Relaxed structures from a DFT study of B on Be's site next to Li on Be's site in BeO (P63mc)

They can include metastable forms and reference structures, such as a clean host or a free molecule. Learned potentials proposed many of the starting structures, and made any amorphous part.

A periodic cell (BBe148LiO150), relaxed in r2SCAN:
300
Lattice="13.4541 0 0 -6.727 11.6516 0 0 0 13.1118" pbc="T T T"
Be 0.012 1.523 0.016
Be 2.671 1.538 0.012
Be 5.38 1.552 0.005
Be 8.07 1.554 0
Be 10.763 1.553 0.003
Be -1.365 3.903 0.013
Be 4.068 3.925 0.007
Be 9.416 3.886 0
Be -2.702 6.218 0.004
Be -0.021 6.189 0.01
Be 8.077 6.214 0.002
Be -4.035 8.543 0.001
Be -1.336 8.537 -0.001
Be -5.381 10.86 0.002
Be -2.693 10.874 0
Be -0.003 10.882 0.003
Be 5.385 10.879 0.001
O 1.335 3.876 1.515
O 2.687 1.553 1.647
O -1.347 3.883 1.648
O 4.033 3.882 1.649
O 6.725 3.883 1.649
O -1.344 8.543 1.65
O -2.692 10.876 1.65
O 0 1.549 1.652
O 5.379 1.552 1.655
O 8.07 1.554 1.652
O 10.763 1.554 1.652
O 9.418 3.883 1.65
O -2.692 6.214 1.654
O -0.003 6.21 1.651
O 5.384 6.214 1.654
O 8.075 6.215 1.654
O -4.035 8.545 1.652
O 1.343 8.549 1.655
O 4.038 8.549 1.654
O 6.728 8.545 1.652
O -5.381 10.874 1.652
O -0.004 10.878 1.655
O 2.69 10.877 1.651
O 5.385 10.878 1.653
O 2.689 6.215 1.793
Be 1.345 0.767 2.193
Be 4.041 0.773 2.187
Be 6.726 0.776 2.188
Be 9.414 0.773 2.186
Be 12.101 0.769 2.191
Be -0.024 3.093 2.173
Be 2.714 3.101 2.167
Be 5.383 3.109 2.186
Be 8.068 3.107 2.185
Be 10.754 3.104 2.189
Be -1.349 5.444 2.193
Be 6.721 5.442 2.184
Be 9.414 5.439 2.188
Be 1.361 5.483 2.19
Be 4.023 5.457 2.199
Be -2.69 7.769 2.187
Be 0.007 7.774 2.183
Be 2.693 7.757 2.195
Be 5.374 7.766 2.181
Be 8.07 7.767 2.186
Be -4.035 10.095 2.187
Be -1.343 10.097 2.185
Be 1.346 10.095 2.185
Be 4.034 10.092 2.184
Be 6.725 10.093 2.187
O 1.345 0.775 3.835
O 4.033 0.778 3.835
O 6.725 0.778 3.838
O 9.417 0.779 3.837
O 12.108 0.779 3.837
O 0.005 3.109 3.812
O 2.679 3.113 3.811
O 5.38 3.105 3.836
O 8.072 3.107 3.836
O 10.763 3.107 3.835
O -1.35 5.437 3.837
O 1.328 5.419 3.84
O 6.73 5.437 3.839
O 9.418 5.437 3.838
O -2.691 7.768 3.837
O 0 7.765 3.838
O 5.381 7.768 3.84
O 8.073 7.768 3.837
O -4.036 10.098 3.837
O -1.347 10.098 3.837
O 1.343 10.102 3.84
O 4.037 10.102 3.839
O 6.727 10.099 3.837
O 4.049 5.43 3.861
O 2.69 7.783 3.863
Be -0.001 1.551 4.366
Be 2.689 1.555 4.365
Be 5.382 1.554 4.371
Be 8.071 1.554 4.372
Be 10.76 1.553 4.372
Be -1.348 3.886 4.367
Be 1.342 3.885 4.373
Be 4.038 3.888 4.371
Be 6.726 3.886 4.371
Be 9.415 3.885 4.372
Be -2.694 6.215 4.373
Be -0.003 6.213 4.374
Be 2.693 6.216 4.358
Be 5.383 6.214 4.377
Be 8.071 6.214 4.371
Be -4.037 8.543 4.372
Be -1.344 8.543 4.371
Be 1.347 8.547 4.378
Be 4.035 8.546 4.377
Be 6.724 8.542 4.371
Be -5.383 10.871 4.372
Be -2.691 10.874 4.372
Be 0 10.875 4.372
Be 2.69 10.874 4.371
Be 5.38 10.873 4.372
O 0 1.555 6.015
O 2.689 1.554 6.014
O 5.38 1.553 6.022
O 8.072 1.554 6.022
O 10.763 1.554 6.022
O -1.345 3.882 6.016
O 1.344 3.88 6.02
O 4.033 3.88 6.022
O 6.726 3.883 6.022
O 9.418 3.883 6.022
O -2.691 6.214 6.023
O -0.002 6.213 6.024
O 2.688 6.213 6.021
O 5.383 6.214 6.029
O 8.073 6.214 6.022
O -4.036 8.545 6.022
O -1.347 8.545 6.022
O 1.342 8.546 6.029
O 4.038 8.547 6.029
O 6.728 8.546 6.022
O -5.381 10.876 6.022
O -2.692 10.876 6.022
O -0.002 10.876 6.023
O 2.69 10.876 6.022
O 5.382 10.877 6.022
Be 1.345 0.777 6.552
Be 4.036 0.777 6.554
Be 6.726 0.776 6.556
Be 9.416 0.776 6.557
Be 12.107 0.776 6.554
Be -0.002 3.106 6.551
Be 2.692 3.105 6.552
Be 5.381 3.107 6.556
Be 8.07 3.107 6.557
Be 10.762 3.107 6.555
Be -1.345 5.438 6.556
Be 1.348 5.441 6.554
Be 4.033 5.439 6.557
Be 6.727 5.438 6.558
Be 9.417 5.438 6.557
Be -2.691 7.768 6.557
Be -0.001 7.769 6.559
Be 2.69 7.766 6.559
Be 5.382 7.769 6.559
Be 8.072 7.768 6.557
Be -4.036 10.097 6.556
Be -1.345 10.098 6.557
Be 1.345 10.099 6.558
Be 4.035 10.098 6.558
Be 6.726 10.097 6.556
O 1.345 0.778 8.207
O 4.033 0.777 8.207
O 6.726 0.778 8.206
O 9.418 0.779 8.208
O 12.11 0.779 8.206
O -0.004 3.105 8.201
O 2.689 3.103 8.2
O 5.381 3.107 8.207
O 8.072 3.107 8.209
O 10.764 3.108 8.209
O -1.345 5.434 8.209
O 1.346 5.438 8.208
O 4.032 5.437 8.213
O 6.729 5.435 8.206
O 9.419 5.436 8.207
O -2.691 7.767 8.208
O -0.003 7.765 8.208
O 2.69 7.764 8.213
O 5.385 7.769 8.204
O 8.074 7.768 8.207
O -4.036 10.098 8.207
O -1.347 10.098 8.208
O 1.345 10.101 8.206
O 4.036 10.102 8.206
O 6.728 10.099 8.207
Be -0.001 1.552 8.735
Be 2.69 1.553 8.738
Be 5.381 1.554 8.741
Be 8.071 1.554 8.742
Be 10.762 1.553 8.74
Be -1.346 3.883 8.738
Be 1.345 3.883 8.716
Be 4.035 3.883 8.739
Be 6.725 3.885 8.744
Be 9.416 3.884 8.742
Be -2.692 6.214 8.741
Be 0.001 6.214 8.742
Be 5.383 6.216 8.741
Be 8.072 6.214 8.742
Be -4.036 8.543 8.742
Be -1.345 8.544 8.744
Be 1.344 8.546 8.743
Be 4.038 8.545 8.742
Be 6.727 8.544 8.742
Be -5.382 10.873 8.74
Be -2.691 10.874 8.742
Be 0 10.875 8.742
Be 2.69 10.874 8.743
Be 5.381 10.874 8.741
Be 2.691 6.216 8.764
O 0.002 1.558 10.398
O 2.686 1.559 10.401
O 5.378 1.551 10.391
O 8.071 1.554 10.393
O 10.765 1.554 10.393
O -1.336 3.878 10.403
O 1.34 3.871 10.36
O 4.024 3.866 10.388
O 6.723 3.882 10.395
O 9.421 3.882 10.395
O -2.689 6.212 10.392
O 0.001 6.206 10.397
O 2.681 6.207 10.429
O 5.392 6.219 10.378
O 8.077 6.215 10.39
O -4.034 8.545 10.393
O -1.345 8.543 10.396
O 6.732 8.548 10.391
O 1.333 8.553 10.379
O 4.047 8.553 10.378
O -5.38 10.877 10.392
O -2.693 10.878 10.395
O -0.005 10.879 10.39
O 2.69 10.877 10.393
O 5.387 10.882 10.391
Be 1.345 0.77 10.924
Be 4.036 0.779 10.925
Be 6.724 0.776 10.927
Be 9.416 0.776 10.928
Be 12.107 0.776 10.925
Be 0.012 3.107 10.892
Be 2.675 3.117 10.891
Be 5.376 3.103 10.929
Be 8.069 3.107 10.927
Be 10.763 3.104 10.926
Be -1.349 5.44 10.928
Be 1.337 5.409 10.919
Be 4.058 5.432 10.949
Be 6.728 5.441 10.93
Be 9.417 5.438 10.927
Be -2.689 7.768 10.927
Be 0.009 7.766 10.927
Be 2.691 7.796 10.949
Be 5.379 7.768 10.927
Be 8.073 7.768 10.928
Be -4.035 10.096 10.926
Be -1.344 10.098 10.927
Be 1.342 10.1 10.93
Be 4.038 10.099 10.93
Be 6.727 10.096 10.926
O 4.169 5.366 12.53
O 2.689 7.922 12.529
O 1.345 0.77 12.581
O 4.018 0.794 12.579
O 6.72 0.781 12.579
O 9.42 0.787 12.578
O 12.123 0.797 12.579
O 0.084 3.124 12.617
O 5.371 3.082 12.58
O 8.075 3.105 12.578
O 10.781 3.107 12.579
O 2.564 3.167 12.608
O 1.222 5.231 12.575
O -1.369 5.432 12.582
O 6.759 5.436 12.577
O 9.422 5.436 12.579
O 0.013 7.74 12.578
O -2.689 7.767 12.579
O 5.384 7.771 12.573
O 8.077 7.77 12.578
O -4.035 10.098 12.578
O -1.348 10.098 12.578
O 1.327 10.129 12.578
O 4.053 10.134 12.577
O 6.73 10.101 12.578
B 1.315 3.882 13.099
Be 6.726 3.887 13.108
Li 2.699 6.222 13.093
Be 5.386 6.203 13.102
Be 6.721 8.54 13.11
Be 1.367 8.56 13.105
Be 4.021 8.557 13.101
Be 2.69 10.878 13.108

A periodic cell (BBe148LiO150, charge -2), relaxed in r2SCAN:
300
Lattice="13.4541 0 0 -6.727 11.6516 0 0 0 13.1118" pbc="T T T"
Be 5.335 1.557 0.001
Be 8.071 1.557 0
Be 10.803 1.553 0
Be 4.034 3.947 0.018
Be 6.717 3.881 0.001
Be 5.378 6.228 -0.001
Be 8.072 6.208 0
Be -4.031 8.533 0.002
Be 6.72 8.534 0.002
Be -5.386 10.808 0.001
Be -2.701 10.906 0.002
Be 0.303 1.643 0.131
Be 2.372 1.618 0.176
B 1.347 3.158 0.242
O 1.21 3.92 1.518
O 4.161 3.961 1.602
O -0.019 6.238 1.638
O 2.694 6.219 1.633
O 1.345 8.549 1.646
O 2.706 1.325 1.701
O 5.384 1.549 1.658
O 10.754 1.547 1.661
O 8.073 1.552 1.654
O -1.368 3.878 1.653
O 6.757 3.882 1.65
O 9.42 3.88 1.651
O -2.695 6.211 1.651
O 5.401 6.24 1.65
O 8.077 6.209 1.652
O -4.036 8.524 1.656
O -1.345 8.538 1.653
O 4.037 8.545 1.653
O 6.725 8.53 1.656
O -5.403 10.813 1.664
O -2.668 10.82 1.659
O 0.003 10.873 1.653
O 2.689 10.875 1.653
O 5.371 10.856 1.662
O -0.037 1.499 1.751
Be 1.334 5.423 2.081
Be 1.355 0.729 2.235
Be 4.04 0.731 2.191
Be 6.718 0.781 2.181
Be 9.415 0.777 2.183
Be 12.092 0.754 2.201
Be -0.015 3.085 2.195
Li 2.7 3.066 2.187
Be 5.373 3.121 2.168
Be 8.076 3.105 2.182
Be 10.762 3.1 2.181
Be -1.34 5.434 2.17
Be 4.047 5.427 2.163
Be 6.725 5.433 2.177
Be 9.42 5.432 2.181
Be -2.688 7.761 2.182
Be 0 7.764 2.172
Be 2.689 7.755 2.169
Be 5.381 7.766 2.185
Be 8.071 7.76 2.184
Be -4.034 10.086 2.183
Be -1.34 10.083 2.184
Be 1.345 10.097 2.179
Be 4.033 10.092 2.183
Be 6.718 10.08 2.19
O 6.73 0.773 3.841
O 9.413 0.773 3.842
O -0.002 3.103 3.847
O 5.384 3.103 3.842
O 8.074 3.103 3.84
O 10.761 3.101 3.842
O -1.347 5.433 3.831
O 1.343 5.418 3.798
O 4.038 5.435 3.835
O 6.727 5.434 3.836
O 9.418 5.433 3.837
O -2.689 7.761 3.838
O 0.002 7.763 3.832
O 2.687 7.762 3.83
O 5.378 7.765 3.841
O 8.071 7.761 3.84
O -4.035 10.087 3.847
O -1.338 10.088 3.844
O 1.345 10.095 3.837
O 4.029 10.091 3.842
O 1.339 0.751 3.885
O 4.052 0.757 3.866
O 12.09 0.762 3.865
O 6.719 10.086 3.851
O 2.69 3.096 3.996
Be 0.012 6.199 4.344
Be 2.684 6.194 4.341
Be 0 1.544 4.374
Be 10.759 1.548 4.377
Be 2.695 1.558 4.387
Be 5.376 1.553 4.371
Be 8.069 1.55 4.37
Be -1.341 3.879 4.367
Be 1.364 3.869 4.378
Be 4.019 3.869 4.377
Be 6.719 3.877 4.366
Be 9.418 3.879 4.369
Be -2.687 6.208 4.364
Be 5.373 6.205 4.363
Be 8.07 6.208 4.367
Be -4.035 8.539 4.369
Be -1.341 8.538 4.367
Be 1.346 8.538 4.361
Be 4.03 8.536 4.366
Be 6.723 8.537 4.372
Be -5.383 10.864 4.386
Be -2.687 10.871 4.377
Be -0.001 10.873 4.369
Be 2.688 10.872 4.37
Be 5.376 10.867 4.379
O -0.004 1.552 6.034
O 5.383 1.553 6.033
O 8.072 1.553 6.026
O 10.759 1.553 6.03
O -1.351 3.883 6.022
O 1.329 3.893 6.047
O 4.051 3.891 6.048
O 6.73 3.883 6.024
O 9.417 3.883 6.023
O -2.692 6.212 6.018
O -0.001 6.215 6.008
O 2.687 6.213 6.009
O 5.383 6.215 6.02
O 8.073 6.211 6.021
O -4.036 8.537 6.022
O -1.346 8.542 6.021
O 1.345 8.546 6.016
O 4.034 8.543 6.02
O 6.726 8.538 6.024
O -5.384 10.861 6.038
O -2.689 10.866 6.033
O 0 10.875 6.025
O 2.689 10.875 6.024
O 5.379 10.87 6.031
O 2.692 1.533 6.059
Be 2.69 3.106 6.547
Be -1.342 5.437 6.548
Be 0.001 7.766 6.547
Be 2.688 7.763 6.547
Be 1.346 0.774 6.569
Be 4.034 0.774 6.57
Be 6.723 0.779 6.56
Be 9.416 0.778 6.562
Be 12.11 0.777 6.563
Be -0.001 3.109 6.563
Be 5.38 3.109 6.564
Be 8.071 3.107 6.557
Be 10.763 3.107 6.558
Be 1.343 5.439 6.553
Be 4.035 5.436 6.554
Be 6.724 5.435 6.553
Be 9.418 5.436 6.554
Be -2.69 7.765 6.553
Be 5.379 7.764 6.553
Be 8.072 7.764 6.555
Be -4.035 10.093 6.561
Be -1.346 10.097 6.559
Be 1.344 10.098 6.556
Be 4.034 10.097 6.559
Be 6.724 10.093 6.561
O 1.342 0.775 8.218
O 4.036 0.778 8.219
O 6.727 0.78 8.21
O 9.417 0.78 8.211
O 12.107 0.779 8.211
O -0.005 3.111 8.208
O 2.69 3.113 8.206
O 5.385 3.109 8.213
O 8.073 3.109 8.208
O 10.761 3.109 8.206
O -1.348 5.443 8.194
O 4.037 5.447 8.201
O 6.728 5.439 8.203
O 9.417 5.438 8.204
O 1.344 5.455 8.196
O -2.691 7.768 8.202
O -0.001 7.778 8.196
O 2.69 7.779 8.195
O 5.38 7.771 8.202
O 8.072 7.766 8.204
O -4.034 10.093 8.205
O -1.345 10.102 8.208
O 1.345 10.104 8.206
O 4.035 10.103 8.208
O 6.722 10.094 8.205
Be 8.071 1.556 8.748
Be -1.345 3.89 8.741
Be 1.347 3.9 8.739
Be 4.032 3.89 8.743
Be 6.725 3.885 8.746
Be 9.419 3.884 8.745
Be -2.689 6.216 8.74
Be -0.001 6.223 8.739
Be 2.691 6.224 8.739
Be 5.379 6.217 8.74
Be 8.071 6.213 8.742
Be -4.036 8.544 8.743
Be 1.345 8.549 8.74
Be 4.035 8.55 8.741
Be 6.725 8.544 8.742
Be -1.346 8.55 8.742
Be -5.382 10.869 8.739
Be -0.002 10.88 8.747
Be 2.691 10.88 8.747
Be 0.001 1.56 8.757
Be 2.687 1.565 8.76
Be 5.377 1.557 8.755
Be 10.767 1.556 8.753
Be -2.694 10.881 8.754
Be 5.383 10.881 8.752
O 0.005 1.569 10.393
O 2.68 1.576 10.403
O 5.38 1.562 10.392
O 8.072 1.559 10.393
O 10.766 1.562 10.394
O -1.352 3.899 10.378
O 1.343 3.92 10.364
O 4.038 3.9 10.384
O 6.729 3.889 10.39
O 9.418 3.887 10.391
O -2.697 6.22 10.385
O -0.021 6.24 10.365
O 2.706 6.242 10.364
O 5.391 6.223 10.382
O 8.073 6.213 10.389
O -4.038 8.539 10.387
O 6.729 8.54 10.386
O -1.354 8.557 10.384
O 1.344 8.558 10.385
O 4.043 8.559 10.384
O -5.382 10.85 10.365
O -2.7 10.879 10.393
O -0.003 10.884 10.392
O 2.693 10.884 10.392
O 5.388 10.881 10.393
Be 1.345 0.752 10.921
Be 6.717 0.788 10.938
Be 9.424 0.787 10.936
Be 0.019 3.146 10.914
Be 5.37 3.113 10.933
Be 8.071 3.111 10.931
Be 10.774 3.113 10.933
Be 2.668 3.158 10.939
Be 6.724 5.44 10.929
Be 9.42 5.439 10.928
Be -1.34 5.451 10.926
Be 4.031 5.456 10.925
Be -2.691 7.772 10.926
Be -0.005 7.78 10.93
Be 2.694 7.78 10.93
Be 5.381 7.772 10.926
Be 8.072 7.766 10.928
Be -4.037 10.096 10.933
Be -1.355 10.111 10.934
Be 1.344 10.109 10.93
Be 4.044 10.111 10.934
Be 6.727 10.095 10.93
Be 4.016 0.795 10.973
Be 12.129 0.794 10.973
Be 1.345 5.478 10.961
O 1.332 0.603 12.506
O 0.008 3.222 12.524
O 1.343 5.654 12.503
O 4.051 0.769 12.573
O 6.729 0.788 12.58
O 9.419 0.789 12.58
O 12.101 0.774 12.585
O 5.376 3.118 12.563
O 8.076 3.112 12.575
O 10.777 3.119 12.576
O 2.665 3.274 12.559
O 6.729 5.44 12.576
O 9.418 5.438 12.576
O -1.357 5.469 12.569
O 4.052 5.492 12.554
O -2.693 7.769 12.574
O -0.022 7.826 12.568
O 2.71 7.828 12.569
O 5.385 7.776 12.571
O 8.072 7.758 12.577
O -4.028 10.061 12.578
O -1.348 10.109 12.575
O 1.345 10.12 12.575
O 4.039 10.113 12.578
O 6.713 10.06 12.575
Be -1.322 3.922 13.109
Be 9.428 3.881 13.11
Be -2.686 6.221 13.108
Be 0.028 6.237 13.08
Be 2.664 6.233 13.076
Be -1.35 8.564 13.109
Be 1.345 8.559 13.098
Be 4.041 8.564 13.109
Be -0.008 10.889 13.109
Be 2.696 10.888 13.109
Be 5.393 10.905 13.11

A periodic cell (BBe148LiO150, charge +1, net moment 1 μB), relaxed in HSEsol:
300
Lattice="13.3585 0 0 -6.6792 11.5688 0 0 0 13.0094" pbc="T T T"
Be 0.013 1.51 0.017
Be 2.653 1.526 0.012
Be 5.339 1.54 0.006
Be 8.013 1.543 0.003
Be 10.686 1.542 0.005
Be -1.36 3.87 0.013
Be 4.036 3.892 0.006
Be 9.348 3.855 0
Be -0.041 6.13 0.015
Be -2.69 6.17 0.006
Be 8.023 6.168 0.003
Be -4.006 8.483 0.002
Be -1.347 8.475 0.004
Be 4.099 8.532 0.045
Be 6.695 8.481 0.003
Be -5.337 10.786 0.004
Be -2.677 10.798 0.001
Be -0.022 10.808 0.011
Be 2.675 10.811 0.01
Be 5.367 10.81 0.007
Be 1.253 8.519 0.055
O 1.324 3.854 1.5
O 0 1.538 1.639
O 2.668 1.545 1.633
O 5.34 1.542 1.64
O 8.013 1.541 1.639
O 10.686 1.54 1.639
O -1.339 3.854 1.635
O 4.001 3.863 1.632
O 6.676 3.856 1.635
O 9.35 3.854 1.637
O -2.675 6.169 1.642
O -0.008 6.166 1.639
O 5.347 6.173 1.641
O 8.017 6.17 1.641
O -4.006 8.484 1.639
O -1.336 8.481 1.638
O 4.014 8.49 1.646
O 6.682 8.484 1.639
O -5.342 10.797 1.639
O -2.672 10.799 1.637
O -0.001 10.797 1.639
O 2.671 10.796 1.64
O 5.345 10.799 1.638
O 1.327 8.488 1.65
O 2.665 6.194 1.755
Be 1.336 0.763 2.177
Be 4.011 0.768 2.172
Be 6.678 0.775 2.174
Be 9.347 0.774 2.174
Be 12.016 0.767 2.177
Be -0.026 3.071 2.159
Be 2.693 3.079 2.152
Be 5.344 3.089 2.169
Be 8.011 3.085 2.169
Be 10.675 3.081 2.173
Be -1.347 5.4 2.179
Be 1.343 5.443 2.174
Be 4 5.421 2.181
Be 6.679 5.4 2.171
Be 9.346 5.398 2.174
Be -2.676 7.711 2.174
Be -0.009 7.711 2.184
Be 2.675 7.711 2.204
Be 5.352 7.706 2.18
Be 8.017 7.71 2.172
Be -4.006 10.023 2.172
Be -1.339 10.025 2.173
Be 1.334 10.035 2.185
Be 4.009 10.033 2.183
Be 6.682 10.023 2.174
O 1.335 0.771 3.805
O 4.004 0.773 3.804
O 6.677 0.772 3.807
O 9.35 0.772 3.808
O 12.023 0.773 3.807
O 0.006 3.088 3.782
O 2.66 3.093 3.78
O 5.339 3.085 3.804
O 8.013 3.085 3.806
O 10.687 3.084 3.805
O -1.34 5.398 3.808
O 1.323 5.384 3.804
O 4.015 5.397 3.823
O 6.68 5.399 3.809
O 9.35 5.397 3.809
O -2.672 7.712 3.808
O -0.001 7.71 3.812
O 2.67 7.73 3.834
O 5.343 7.714 3.813
O 8.016 7.713 3.808
O -4.008 10.027 3.807
O -1.338 10.026 3.807
O 1.333 10.03 3.813
O 4.009 10.031 3.812
O 6.68 10.027 3.808
Be 0.001 1.541 4.333
Be 2.67 1.544 4.331
Be 5.342 1.544 4.337
Be 8.013 1.544 4.339
Be 10.684 1.543 4.34
Be -1.339 3.857 4.334
Be 1.332 3.856 4.34
Be 4.008 3.86 4.335
Be 6.678 3.857 4.337
Be 9.348 3.856 4.339
Be -2.677 6.17 4.341
Be -0.006 6.166 4.342
Be 2.673 6.171 4.33
Be 5.346 6.169 4.345
Be 8.014 6.17 4.339
Be -4.009 8.483 4.339
Be -1.339 8.484 4.341
Be 6.681 8.484 4.34
Be -5.343 10.795 4.34
Be -2.674 10.798 4.339
Be -0.004 10.801 4.341
Be 2.671 10.801 4.343
Be 5.346 10.799 4.341
Be 1.333 8.489 4.351
Be 4.01 8.488 4.35
O 0 1.544 5.969
O 2.67 1.545 5.968
O 5.341 1.543 5.974
O 8.014 1.543 5.976
O 10.686 1.543 5.976
O -1.336 3.854 5.97
O 1.334 3.854 5.973
O 4.004 3.854 5.973
O 6.677 3.855 5.975
O 9.35 3.855 5.976
O -2.672 6.169 5.977
O -0.002 6.168 5.977
O 2.668 6.169 5.975
O 5.343 6.17 5.981
O 8.015 6.17 5.976
O -4.007 8.484 5.976
O -1.338 8.484 5.977
O 1.332 8.485 5.986
O 4.008 8.486 5.985
O 6.681 8.485 5.976
O -5.343 10.799 5.975
O -2.673 10.799 5.975
O -0.003 10.799 5.977
O 2.671 10.799 5.977
O 5.345 10.8 5.976
Be 1.336 0.772 6.501
Be 4.007 0.772 6.502
Be 6.677 0.773 6.504
Be 9.349 0.774 6.505
Be 12.022 0.772 6.502
Be -0.004 3.083 6.499
Be 2.672 3.083 6.499
Be 5.343 3.085 6.503
Be 8.013 3.085 6.505
Be 10.685 3.085 6.504
Be -1.339 5.397 6.504
Be 1.336 5.4 6.501
Be 4.005 5.399 6.503
Be 6.68 5.397 6.505
Be 9.349 5.398 6.505
Be -2.674 7.712 6.506
Be -0.005 7.712 6.504
Be 2.671 7.711 6.503
Be 5.348 7.713 6.504
Be 8.016 7.712 6.505
Be -4.007 10.026 6.505
Be -1.338 10.027 6.506
Be 1.333 10.031 6.504
Be 4.008 10.03 6.504
Be 6.681 10.026 6.504
O 1.336 0.773 8.144
O 4.004 0.772 8.144
O 6.677 0.772 8.144
O 9.35 0.773 8.144
O 12.024 0.773 8.143
O -0.004 3.082 8.138
O 2.671 3.082 8.137
O 5.341 3.085 8.143
O 8.014 3.085 8.145
O 10.687 3.085 8.145
O -1.336 5.395 8.146
O 1.336 5.4 8.147
O 6.681 5.397 8.142
O 9.351 5.397 8.143
O -2.672 7.711 8.145
O -0.004 7.709 8.144
O 5.348 7.714 8.139
O 8.017 7.712 8.143
O -4.007 10.027 8.145
O -1.337 10.026 8.146
O 1.334 10.029 8.143
O 4.009 10.031 8.142
O 6.681 10.028 8.144
O 4.002 5.399 8.152
O 2.672 7.708 8.154
Be 1.334 3.851 8.644
Be 0 1.54 8.665
Be 2.671 1.541 8.668
Be 5.342 1.543 8.67
Be 8.013 1.544 8.671
Be 10.685 1.543 8.67
Be -1.339 3.854 8.668
Be 4.007 3.852 8.667
Be 6.678 3.856 8.672
Be 9.349 3.856 8.672
Be -2.675 6.169 8.67
Be -0.005 6.168 8.669
Be 2.67 6.164 8.675
Be 5.349 6.171 8.667
Be 8.016 6.169 8.671
Be -4.008 8.483 8.671
Be -1.34 8.483 8.672
Be 1.327 8.488 8.651
Be 4.019 8.488 8.65
Be 6.684 8.484 8.67
Be -5.342 10.796 8.669
Be -2.673 10.798 8.672
Be -0.004 10.8 8.668
Be 2.672 10.801 8.666
Be 5.347 10.8 8.667
O 0.001 1.545 10.318
O 2.667 1.549 10.322
O 5.341 1.539 10.311
O 8.014 1.54 10.312
O 10.687 1.54 10.313
O -1.328 3.849 10.323
O 1.33 3.844 10.279
O 3.995 3.843 10.31
O 6.675 3.854 10.314
O 9.353 3.853 10.314
O -2.672 6.167 10.311
O -0.003 6.163 10.316
O 5.354 6.176 10.297
O 8.019 6.17 10.309
O -4.005 8.484 10.312
O -1.333 8.48 10.317
O 1.327 8.488 10.297
O 4.018 8.491 10.294
O 6.684 8.486 10.311
O -5.341 10.799 10.312
O -2.672 10.8 10.315
O -0.001 10.797 10.312
O 2.672 10.796 10.31
O 5.348 10.802 10.311
O 2.658 6.17 10.364
Be 2.675 7.734 10.733
Be 1.336 0.765 10.838
Be 4.008 0.773 10.838
Be 6.677 0.772 10.837
Be 9.349 0.773 10.837
Be 12.021 0.772 10.836
Be 0.008 3.081 10.805
Be 2.655 3.093 10.806
Be 5.341 3.08 10.84
Be 8.013 3.084 10.84
Be 10.684 3.081 10.838
Be -1.348 5.397 10.84
Be 1.308 5.36 10.828
Be 6.686 5.399 10.841
Be 9.349 5.397 10.84
Be -2.674 7.71 10.839
Be -0.004 7.705 10.833
Be 5.355 7.71 10.832
Be 8.02 7.71 10.839
Be -4.006 10.024 10.839
Be -1.338 10.025 10.838
Be 1.332 10.034 10.821
Be 4.014 10.036 10.823
Be 6.684 10.025 10.838
Be 4.043 5.387 10.854
O 4.136 5.346 12.431
O 2.676 7.976 12.41
O 1.335 0.764 12.482
O 3.991 0.788 12.482
O 6.677 0.765 12.48
O 9.353 0.77 12.48
O 12.033 0.783 12.481
O 0.083 3.099 12.519
O 5.331 3.064 12.48
O 8.016 3.079 12.479
O 10.702 3.079 12.481
O 2.544 3.15 12.51
O 1.199 5.194 12.472
O -1.366 5.39 12.483
O 6.71 5.397 12.479
O 9.352 5.394 12.48
O -2.67 7.709 12.48
O 0.017 7.679 12.484
O 5.348 7.717 12.479
O 8.021 7.713 12.48
O -4.005 10.025 12.48
O -1.335 10.021 12.482
O 1.34 10.025 12.474
O 4.015 10.043 12.475
O 6.683 10.027 12.481
B 1.298 3.844 12.998
Be 6.68 3.856 13.006
Li 2.658 6.089 12.996
Be 5.365 6.153 13.007
